Computed values

* tetragonal titanium aluminum antimonide Ti5AlSb2 (space group I4/mcm, tetragonal): r²SCAN exothermicity of the H2 uptake reaction 1.10 eV per molecule, H2 mass uptake (step 1) 0.40 %
* tetragonal niobium molybdenum antimonide Nb5MoSb2 (space group P-4m2, tetragonal): r²SCAN exothermicity of the H2 uptake reaction 0.44 eV per molecule, H2 mass uptake (step 1) 0.61 %
* orthorhombic La-Ru-In compound La3RuIn (space group Pnma, orthorhombic): r²SCAN (remark: the crystal is unstable) exothermicity of the H2 uptake reaction 1.90 eV per molecule